Task: estimate the PBE result for Cr2Ta4O13 in C2/m, #12.
Answer: net magnetic moment μ 0.0 μB/atom

Task: estimate the r2SCAN+rVV10 result for MnZrN in P4/nmm.
Answer: net magnetic moment μ 0.0 μB/atom

Q: What does HSE06 give for KCuAsO4 in I-4, #82?
A: The net magnetic moment μ is 0.1 μB/atom.

Task: estimate the r2SCAN result for SrLaSi4 in I-4m2, #119.
Answer: net magnetic moment μ 0.0 μB/atom